formula, case, theory, nearest-neighbour H_ads–Ir_surf distance [Å]
atomic H adsorbed on Si-terminated IrSi(011) (axes b < a < c) precovered with 8.9 I per nm², 1.57 nm² cell, rev-vdW-DF2, 1.60